RhIrGe<sub>2</sub> in P2<sub>1</sub>/m was studied in r2SCAN meta-GGA, where its reflectance (450 nm) equals 47 %, its reflectance (550 nm) equals 45 %, its reflectance (633 nm) equals 46 % and its reflectance (650 nm) equals 46 %.
Within r2SCAN+U, K2MoF6 in P-3m1 is found to have a calculated least direct gap of 1.87 eV.
Within r2SCAN meta-GGA, the 121Sb Mössbauer resonance in Zr<sub>4</sub>SbAsP<sub>2</sub> in P-6m2 is found to have an isomer shift against InSb (Sb) of 1.26 mm/s, a quadrupole coupling (Sb) of 2.04 mm/s, a field gradient Vzz (Sb) of -4.65 ×10²¹ V/m² and a field gradient's asymmetry (Sb) of 0.00.
TlAgI3 in P21/m was studied in r2SCAN+rVV10, where its mean Bader charge (Tl) equals 0.62 e, its mean Bader charge (Ag) equals 0.36 e and its mean Bader charge (I) equals -0.33 e.
Ra<sub>2</sub>CaPuO<sub>6</sub> in C2/m was studied in r2SCAN meta-GGA, where its energy above hull equals 0.0 meV/atom, its cohesive energy equals 5.59 eV/atom, its density equals 8.29 g/cm³ and its formation energy with spin-orbit coupling equals -3.116 eV/atom.
C10H12Nd2O14 in P-1 was studied in HSE06 hybrid DFT (remark: 4f levels left out), where its calculated band gap equals 5.48 eV.
Within r2SCAN meta-GGA, Zr<sub>8</sub>In in I4/mmm is found to have an energy of formation of -0.10 eV/atom.
Ca<sub>2</sub>Al<sub>2</sub>Se<sub>5</sub> in P-3m1 was studied in r2SCAN+rVV10 shifted to the HSE06 gap, where its refractive index at long wavelengths equals 2.31, its electronic permittivity equals 5.34, its refractive index at 589 nm equals 2.43, its birefringence at long wavelengths equals 0.046, its birefringence at 589 nm equals 0.069 and its onset of direct absorption at 1 per μm equals 2.86 eV.
CdTl2GePo4 in I-42m was studied in r2SCAN+rVV10, where its volume equals 33.3 Å³/atom.
Within r2SCAN+rVV10 shifted to the HSE06 gap, Cs<sub>2</sub>RhOCl<sub>5</sub> in Cmcm is found to have a calculated onset above band gap of 0.12 eV, an onset of direct absorption at 10 per μm of 3.01 eV, a direct absorption at 589 nm of 0.00 per μm and an efficiency of an ideal solar cell 0.5 μm thick by direct absorption of 8.3 %.
MgPd<sub>2</sub>In in P4/mmm was studied in r2SCAN meta-GGA, where its wavelength (dip in reflectance) equals 390 nm and its reflectance (dip in reflectance) equals 31 %.
BaSc<sub>2</sub>Ni<sub>9</sub> in R-3m was studied in r2SCAN meta-GGA, where its mean Bader charge (Ba) equals 1.00 e, its mean Bader charge (Sc) equals 1.55 e and its mean Bader charge (Ni) equals -0.46 e.
Within r2SCAN+U, BiCrTeO6 in P-31c is found to have an electrons per atom (filled shells, Te 5s) of 0.7, a band centre from the valence band top (filled shells, Te 5s) of -10.08 eV, an electrons per atom (filled shells, Te 5p) of 1.2, a band centre from the valence band top (filled shells, Te 5p) of -6.14 eV, an electrons per atom (filled shells, O 2p) of 5.0 and a band centre from the valence band top (filled shells, O 2p) of -3.40 eV.
Within r2SCAN meta-GGA, Sc2NbRu3 in Cmmm is found to have an elastic constant (C11) of 294 GPa, an elastic constant (C12) of 147 GPa, an elastic constant (C13) of 96.5 GPa, an elastic constant (C22) of 299 GPa, an elastic constant (C23) of 106 GPa and an elastic constant (C33) of 364 GPa.
Within r2SCAN meta-GGA, Hf6Zr2N in Fm-3m is found to have a shear modulus of 54.1 GPa, a Young's modulus of 140 GPa, a Poisson ratio of 0.30, a density of 11.5 g/cm³, a hydrostatic bulk modulus of 116 GPa and a universal anisotropy index of 1.1.
Within r2SCAN meta-GGA, RbAgF<sub>4</sub> in I4/mcm is found to have an electron mass (in the ab plane) of 14 m_e and an electron mass (along c) of 4.7 m_e.
Within r2SCAN meta-GGA, Th<sub>2</sub>OsZn in P2<sub>1</sub>/m is found to have a states at Fermi level with spin-orbit coupling of 0.69 per eV per atom.
Within HSE06 hybrid DFT, NaMgZn<sub>2</sub>F<sub>8</sub> in C2/m is found to have a sizes of the largest moments within atomic spheres (Zn) of 0.15 μB.
Within r2SCAN meta-GGA, BaZnAsO in P-3m1 is found to have a permittivity at 633 nm (ε1) of 8.5 and a permittivity at 633 nm (ε2) of 3.0.
Within r2SCAN meta-GGA, Y<sub>2</sub>VMoSi<sub>2</sub>C in Cm is found to have an elastic constant (C11) of 272 GPa, an elastic constant (C12) of 113 GPa, an elastic constant (C13) of 65.8 GPa, an elastic constant (C22) of 196 GPa, an elastic constant (C23) of 91.5 GPa and an elastic constant (C33) of 248 GPa.
Ce2O3 in Ia-3 was studied in HSE06 hybrid DFT, where its sizes of the largest moments within atomic spheres (Ce) equals 0.94 μB.
NiPdF2 in R-3m was studied in r2SCAN+U+rVV10, where its net moment equals 0.00 μB/atom.
Within r2SCAN meta-GGA, MgIn<sub>4</sub>Sn in P-6m2 is found to have a mean Bader basin volume (Mg) of 10.7 Å³, a mean Bader basin volume (In) of 28.7 Å³ and a mean Bader basin volume (Sn) of 27.6 Å³.
Within r2SCAN+U, NaCuOsO5 in C2/c is found to have an energy above hull of 104 meV/atom, a density of 5.85 g/cm³ and a formation energy with spin-orbit coupling of -1.186 eV/atom.
CsAgV2Cl8 in P-3 was studied in r2SCAN+U+rVV10, where its mean Bader basin volume (Cs) equals 37.3 Å³, its mean Bader basin volume (Ag) equals 18.8 Å³, its mean Bader basin volume (V) equals 11.2 Å³ and its mean Bader basin volume (Cl) equals 31.6 Å³.
Sr3FeRhO6 in R-3c was studied in r2SCAN+U, where its mean electron mass equals 21.00 m_e.
Ag<sub>5</sub>ZnSb in P4/mmm was studied in r2SCAN meta-GGA, where its plasma frequency equals 6.91 eV, its rms Fermi velocity equals 10.0 ×10⁵ m/s, its resistivity times mean free path equals 10.7 ×10⁻¹⁶ Ω m², its lowest plasma frequency equals 6.74 eV, its highest plasma frequency equals 7.26 eV and its resistivity times mean free path along best axis equals 10.2 ×10⁻¹⁶ Ω m².
Within r2SCAN meta-GGA, LiAcIr<sub>2</sub>Ga<sub>2</sub> in P-3m1 is found to have an absorption of a small sphere in water (400 to 700 nm) of 17 μm²/μm³ and an absorption of a small sphere in water (700 to 1350 nm) of 4.5 μm²/μm³.
tetragonal tungsten bronze Sr<sub>3</sub>Nb<sub>5</sub>O<sub>15</sub> was studied in HSE06 hybrid DFT, where its calculated band gap equals 0.00 eV.
Within r2SCAN meta-GGA, La<sub>3</sub>Pd<sub>2</sub>Ge<sub>4</sub> in C2/m is found to have an interband ε2 (0.5 eV) of 40, an interband ε2 (0.75 eV) of 34, an interband ε2 (1 eV) of 28, an interband ε2 (1.25 eV) of 22, an interband ε2 (1.5 eV) of 18 and an interband ε2 (2 eV) of 14.
Sr<sub>2</sub>Cu<sub>2</sub>TeSeF<sub>2</sub> in P4mm was studied in r2SCAN meta-GGA, where its distance to the next valence band equals 0.00 eV.
Within r2SCAN+U, CaGe<sub>2</sub>VO<sub>7</sub> in C2 is found to have a shear modulus of 56.3 GPa, a Young's modulus of 149 GPa, a Poisson ratio of 0.32, a density of 4.33 g/cm³, a hydrostatic bulk modulus of 133 GPa and a universal anisotropy index of 0.82.